Calculated properties

Fe5Co2Ni (I4/mmm), -2% biaxial strain in the (001) plane
functional: r²SCAN
near-Fermi-level density of states (DOS, window half-width ≈ 0.2 eV): 0.576 states/eV per atom
near-EF spin polarization: -56.36 %
maximum spin magnetic moment on a single atom: 2.967 μB
mean in-plane stress σ∥ (positive = tensile): -5.499 GPa